Calculated properties

1,2,4-triazole adsorbed on amorphous SiO2 with 4.1 F per nm², molecularly adsorbed at 0.69 per nm²
functional: HSE06-D3//r2SCAN+rVV10
remark: not checked against measurements; one small patch, and a learned potential made the glass; the surface is metastable, as it has a lower form
binding energy to the surface (negative if bound): -0.62 eV